Crystal, Space group, Functional, Density [g/cm³], Formation energy ΔE_cp relative to the most competing phases [meV atom⁻¹]
Al2VO4, Imma, r2SCAN+U, 4.17, 60